monoclinic IrRh2S4 (C2/m)
functional: r2SCAN+rVV10
incompressibility: 175 GPa

triclinic CNV6 (P-1)
functional: GGA-PBEsol
modulus of rigidity: 89 GPa
Young's modulus of elasticity: 237 GPa